Simulation summary

With DD-r2SCANH with spin-orbit coupling, we obtain for bismuthyl nitrate (BiO(NO<sub>3</sub>)) in Aem2, No. 39 a calculated bandgap energy of 4.7 eV.